HSE06-D3(BJ) on r²SCAN+rVV10 geometries gives a bilayer of α-In2Se3 (fourfold side down) on α-In2Se3 (fourfold side up) in AcBbA AbBcA stacking (ε_biaxial = +4%, registry given bottom first, anions in caps) (remark: not checked against measurements; sensitive to the layer spacing, which this method didn't relax) a relative energy (AcBbA BcCaB stacking taken as zero) of 175.47 meV per unit cell.